Simulation summary

W(110) (clean surface), surface W atom (bonded to 10 W, and to Co of the adsorbate; level with the adsorbate-free surface's top heavy atom; one of 4 alike) beside the adsorbed product of the step CoCp2 → Co(C5H5)* + C5H5*, adsorbed at a surface density of 0.88 × 10¹⁴ per cm² by r²SCAN+rVV10 (remark: the product may have lower forms) => minimum W–W bond length 2.72 Å, longest W–W bond 3.25 Å, W(surface)-Co(adsorbate) bond distance 2.37 Å